Computed values

compound  case  method  remark  result
wz-AlN:Sr,Zr with 4.17% Sr and 4.17% Zr as percentages of all cation sites  unstressed single-domain crystal, disorder represented by a single Al44Sr2Zr2N48 quasirandom cell  r²SCAN  not checked against measurements  elastic constant C11 353 GPa; elastic constant C12 136 GPa; elastic constant C13 111 GPa; elastic constant C33 329 GPa; elastic constant C44 107 GPa
wurtzite Al0.83Sc0.17N alloyed with Gd at 12.5% of the cation sites  unstressed single-domain crystal, disorder represented by a single Al34Sc8Gd6N48 quasirandom cell  r²SCAN+rVV10  not checked against measurements  elastic constant C11 284 GPa; elastic constant C12 145 GPa; elastic constant C13 124 GPa; elastic constant C33 236 GPa; elastic constant C44 91 GPa
polar orthorhombic Hf0.5Zr0.5O2 with Ce substituting for 12.5% of the cations  coherently strained (001) film, 0% biaxial, disorder represented by one Hf14Zr14Ce4O64 quasirandom cell, single ferroelectric domain, 1-axis long, 3-axis parallel to the fluorite-referenced polarization  GGA-PBEsol  not checked against measurements  elastic constant C11 349 GPa; elastic constant C22 374 GPa; elastic constant C33 369 GPa; elastic constant C23 135 GPa; elastic constant C13 120 GPa; elastic constant C12 145 GPa
Zn-doped wurtzite AlN with 18.8% cation substitution and compensating N vacancies on 6.25% of N sites  unstressed single-domain crystal, disorder represented by a single Al39Zn9N45 quasirandom cell  r²SCAN+rVV10  not checked against measurements  elastic constant C11 320 GPa; elastic constant C12 123 GPa; elastic constant C13 100 GPa; elastic constant C33 304 GPa; elastic constant C44 93 GPa
polar Pca2₁ Hf0.5Zr0.5O2 containing Sc on 12.5% of cation sites together with compensating O-site vacancies on 3.12% of O sites  coherently strained (111) film, 0% biaxial, disorder represented by one Hf14Zr14Sc4O62 quasirandom cell, single ferroelectric domain, 1-axis long, 3-axis parallel to the fluorite-referenced polarization  GGA-PBEsol  not checked against measurements  elastic constant C11 315 GPa; elastic constant C22 379 GPa; elastic constant C33 389 GPa; elastic constant C23 129 GPa; elastic constant C13 103 GPa; elastic constant C12 135 GPa
wurtzite Al0.67Sc0.33N with Zn on 8.33% of the cation sites and Si on 8.33% of the cation sites  stress-free, one quasi-random Al24Sc16Si4Zn4N48 cell, single domain  r²SCAN+rVV10  not checked against measurements  elastic constant C11 300 GPa; elastic constant C12 147 GPa; elastic constant C13 132 GPa; elastic constant C33 207 GPa; elastic constant C44 93 GPa
wz-AlN:Mg,Hf with 8.33% Mg and 8.33% Hf as percentages of all cation sites  (0001)-oriented film at 0% biaxial strain, single Al40Mg4Hf4N48 special quasirandom structure, monodomain  LDA  not checked against measurements  elastic constant C11 349 GPa; elastic constant C12 146 GPa; elastic constant C13 122 GPa; elastic constant C33 290 GPa; elastic constant C44 104 GPa
wurtzite Al0.67Sc0.33N with Hf on 2.08% of the cation sites and C on 2.08% of the anion sites  stress-free, one quasi-random Al31Sc16HfCN47 cell, single domain  LDA  not checked against measurements  elastic constant C11 307 GPa; elastic constant C12 164 GPa; elastic constant C13 141 GPa; elastic constant C33 175 GPa; elastic constant C44 107 GPa
Sn-doped polar orthorhombic (Pca2_1) Hf0.5Zr0.5O2 with Sn on 6.25% of the cation sites and uncompensated vacancies on 3.12% of the O sites  zero stress, single Hf15Zr15Sn2O62 SQS, single domain, axis 1 ∥ long axis, axis 3 ∥ P (fluorite reference)  GGA-PBEsol  not checked against measurements  elastic constant C11 334 GPa; elastic constant C22 338 GPa; elastic constant C33 338 GPa; elastic constant C23 113 GPa; elastic constant C13 98 GPa; elastic constant C12 121 GPa
polar Pca2₁ Hf0.5Zr0.5O2 containing Ba on 3.12% of cation sites together with compensating O-site vacancies on 1.56% of O sites  zero stress, single Zr16Hf15BaO63 SQS, single domain, axis 1 ∥ long axis, axis 3 ∥ P (fluorite reference)  HSE  not checked against measurements  elastic constant C11 343 GPa; elastic constant C22 376 GPa; elastic constant C33 380 GPa; elastic constant C23 121 GPa; elastic constant C13 98 GPa; elastic constant C12 127 GPa
o-ZrO2 (Pca2₁, polar)  (111)-oriented film, ε = -1% (biaxial), monodomain, x1 along the long cell axis, x3 along P referenced to fluorite  LDA  not checked against measurements  elastic constant C11 427 GPa; elastic constant C22 400 GPa; elastic constant C33 370 GPa; elastic constant C23 137 GPa; elastic constant C13 139 GPa; elastic constant C12 182 GPa
wurtzite ZnO alloyed with Mg at 50% of the cation sites  unstressed single-domain crystal, disorder represented by a single Zn24Mg24O48 quasirandom cell  r²SCAN  not checked against measurements  elastic constant C11 205 GPa; elastic constant C12 115 GPa; elastic constant C13 102 GPa; elastic constant C33 183 GPa; elastic constant C44 47 GPa
Be-doped wurtzite GaN with 12.5% cation substitution and compensating N vacancies on 4.17% of N sites  unstressed single-domain crystal, disorder represented by a single Ga42Be6N46 quasirandom cell  LDA  not checked against measurements  elastic constant C11 334 GPa; elastic constant C12 129 GPa; elastic constant C13 95 GPa; elastic constant C33 374 GPa; elastic constant C44 86 GPa
polar Pca2₁ HfO2 containing Gd on 6.25% of cation sites together with compensating O-site vacancies on 1.56% of O sites  coherently strained (111) film, +1% biaxial, disorder represented by one Hf30Gd2O63 quasirandom cell, single ferroelectric domain, 1-axis long, 3-axis parallel to the fluorite-referenced polarization  r²SCAN+rVV10  not checked against measurements  elastic constant C11 351 GPa; elastic constant C22 385 GPa; elastic constant C33 381 GPa; elastic constant C23 121 GPa; elastic constant C13 101 GPa; elastic constant C12 133 GPa
wurtzite GaN alloyed with Sc at 41.7% of the cation sites  (0001)-oriented film at +1% biaxial strain, single Ga28Sc20N48 special quasirandom structure, monodomain  GGA-PBEsol  not checked against measurements  elastic constant C11 256 GPa; elastic constant C12 133 GPa; elastic constant C13 122 GPa; elastic constant C33 165 GPa; elastic constant C44 77 GPa
polar orthorhombic (Pca21) Hf0.5Zr0.5O2 with Y on 12.5% of the cation sites and compensating vacancies on 3.12% of the O sites  (111) film at 0% biaxial strain, one quasi-random Hf14Zr14Y4O62 cell, single domain, axis 1 the long one and 3 along the polarization as counted from fluorite  LDA  not checked against measurements  elastic constant C11 350 GPa; elastic constant C22 395 GPa; elastic constant C33 397 GPa; elastic constant C23 142 GPa; elastic constant C13 130 GPa; elastic constant C12 157 GPa
Zn-doped wurtzite Al0.67Sc0.33N with 6.25% cation substitution and compensating N vacancies on 2.08% of N sites  unstressed single-domain crystal, disorder represented by a single Al29Sc16Zn3N47 quasirandom cell  r²SCAN  not checked against measurements  elastic constant C11 286 GPa; elastic constant C12 138 GPa; elastic constant C13 123 GPa; elastic constant C33 200 GPa; elastic constant C44 90 GPa
wurtzite Al0.75Sc0.25N alloyed with Gd at 8.33% of the cation sites  unstressed single-domain crystal, disorder represented by a single Al32Sc12Gd4N48 quasirandom cell  LDA  not checked against measurements  elastic constant C11 286 GPa; elastic constant C12 153 GPa; elastic constant C13 133 GPa; elastic constant C33 213 GPa; elastic constant C44 91 GPa
wurtzite AlN in which Ti replaces 4.17% of the cations and C replaces 4.17% of the anions  unstressed single-domain crystal, disorder represented by a single Al46Ti2C2N46 quasirandom cell  HSE  not checked against measurements  elastic constant C11 396 GPa; elastic constant C12 144 GPa; elastic constant C13 112 GPa; elastic constant C33 360 GPa; elastic constant C44 120 GPa
polar Pca2₁ HfO2 containing Y on 6.25% of cation sites together with compensating O-site vacancies on 1.56% of O sites  coherently strained (111) film, -1% biaxial, disorder represented by one Hf30Y2O63 quasirandom cell, single ferroelectric domain, 1-axis long, 3-axis parallel to the fluorite-referenced polarization  r²SCAN  not checked against measurements  elastic constant C11 395 GPa; elastic constant C22 405 GPa; elastic constant C33 403 GPa; elastic constant C23 136 GPa; elastic constant C13 124 GPa; elastic constant C12 159 GPa
polar Pca2₁ Hf0.5Zr0.5O2 containing Zn on 3.12% of cation sites together with compensating O-site vacancies on 1.56% of O sites  coherently strained (001) film, 0% biaxial, disorder represented by one Zr16Hf15ZnO63 quasirandom cell, single ferroelectric domain, 1-axis long, 3-axis parallel to the fluorite-referenced polarization  GGA-PBEsol  not checked against measurements  elastic constant C11 354 GPa; elastic constant C22 369 GPa; elastic constant C33 370 GPa; elastic constant C23 125 GPa; elastic constant C13 111 GPa; elastic constant C12 138 GPa
polar orthorhombic (Pca21) ZrO2 with La on 3.12% of the cation sites and Ta on 3.12% of the cation sites  stress-free, one quasi-random Zr30LaTaO64 cell, single domain, axis 1 the long one and 3 along the polarization as counted from fluorite  LDA  not checked against measurements  elastic constant C11 386 GPa; elastic constant C22 388 GPa; elastic constant C33 359 GPa; elastic constant C23 133 GPa; elastic constant C13 124 GPa; elastic constant C12 162 GPa
polar Pca2₁ Hf0.5Zr0.5O2 containing Ga on 6.25% of cation sites together with compensating O-site vacancies on 1.56% of O sites  coherently strained (001) film, -2% biaxial, disorder represented by one Hf15Zr15Ga2O63 quasirandom cell, single ferroelectric domain, 1-axis long, 3-axis parallel to the fluorite-referenced polarization  r²SCAN  not checked against measurements  elastic constant C11 400 GPa; elastic constant C22 407 GPa; elastic constant C33 426 GPa; elastic constant C23 152 GPa; elastic constant C13 119 GPa; elastic constant C12 182 GPa
Pca2_1 ZrO2:(Y,Si) with 6.25% Y and 3.12% Si on the cation sublattice and 1.56% charge-compensating V_O on the O sublattice  zero stress, single Zr29Y2SiO63 SQS, single domain, axis 1 ∥ long axis, axis 3 ∥ P (fluorite reference)  r²SCAN+rVV10  not checked against measurements  elastic constant C11 331 GPa; elastic constant C22 371 GPa; elastic constant C33 371 GPa; elastic constant C23 127 GPa; elastic constant C13 113 GPa; elastic constant C12 136 GPa
wurtzite AlN with Zr on 6.25% of the cation sites and compensating vacancies on 2.08% of the cation sites  (0001) film at -2% biaxial strain, one quasi-random Al44Zr3N48 cell, single domain  r²SCAN  not checked against measurements  elastic constant C11 399 GPa; elastic constant C12 167 GPa; elastic constant C13 116 GPa; elastic constant C33 350 GPa; elastic constant C44 104 GPa
polar orthorhombic Hf0.5Zr0.5O2 with Sn substituting for 18.8% of the cations  zero stress, single Hf13Zr13Sn6O64 SQS, single domain, axis 1 ∥ long axis, axis 3 ∥ P (fluorite reference)  r²SCAN  not checked against measurements  elastic constant C11 185 GPa; elastic constant C22 366 GPa; elastic constant C33 349 GPa; elastic constant C23 107 GPa; elastic constant C13 20 GPa; elastic constant C12 73 GPa
polar orthorhombic (Pca21) ZrO2 with Ti on 6.25% of the cation sites  (111) film at +3% biaxial strain, one quasi-random Zr30Ti2O64 cell, single domain, axis 1 the long one and 3 along the polarization as counted from fluorite  LDA  not checked against measurements  elastic constant C11 229 GPa; elastic constant C22 332 GPa; elastic constant C33 352 GPa; elastic constant C23 94 GPa; elastic constant C13 53 GPa; elastic constant C12 60 GPa
wz-GaN:Mg,Hf with 4.17% Mg and 4.17% Hf as percentages of all cation sites  unstressed single-domain crystal, disorder represented by a single Ga44Mg2Hf2N48 quasirandom cell  GGA-PBEsol  not checked against measurements  elastic constant C11 323 GPa; elastic constant C12 128 GPa; elastic constant C13 99 GPa; elastic constant C33 344 GPa; elastic constant C44 86 GPa
HfO2 (polar orthorhombic, No. 29) doped with Sc on 12.5% of cation sites and F on 6.25% of anion sites  zero stress, single Hf28Sc4O60F4 SQS, single domain, axis 1 ∥ long axis, axis 3 ∥ P (fluorite reference)  LDA  not checked against measurements  elastic constant C11 411 GPa; elastic constant C22 397 GPa; elastic constant C33 395 GPa; elastic constant C23 136 GPa; elastic constant C13 127 GPa; elastic constant C12 162 GPa
wz-GaN:Li,Zr with 4.17% Li and 8.33% Zr as percentages of all cation sites  unstressed single-domain crystal, disorder represented by a single Ga42Zr4Li2N48 quasirandom cell  GGA-PBEsol  not checked against measurements  elastic constant C11 299 GPa; elastic constant C12 123 GPa; elastic constant C13 100 GPa; elastic constant C33 311 GPa; elastic constant C44 79 GPa
polar o-phase of HfO2 (space group Pca2_1) doped with Mo at 12.5% of cation sites and charge-balanced by vacancies on 6.25% of cation sites  zero stress, single Hf26Mo4O64 SQS, single domain, axis 1 ∥ long axis, axis 3 ∥ P (fluorite reference)  HSE  not checked against measurements  elastic constant C11 199 GPa; elastic constant C22 318 GPa; elastic constant C33 329 GPa; elastic constant C23 108 GPa; elastic constant C13 56 GPa; elastic constant C12 88 GPa
wurtzite Al0.75Sc0.25N with compensating vacancies on 2.08% of the cation sites and compensating vacancies on 2.08% of the N sites  stress-free, one quasi-random Al35Sc12N47 cell, single domain  r²SCAN  -  elastic constant C11 308 GPa; elastic constant C12 142 GPa; elastic constant C13 115 GPa; elastic constant C33 211 GPa; elastic constant C44 101 GPa